We ran DFT-PBE on a free-standing 2D crystal of In$_{2}$Ga$_{2}$Se$_{3}$Te (+1.5% biaxial strain in its plane) (remark: doubtful) and found that its ionization energy is 5.39 eV.

We ran DFT-PBE on rhombohedral Na$_{2}$SnMoO$_{6}$ (R$\bar{3}$) (remark: without LO-TO splitting) and found that its top optical phonon is 830 cm-1.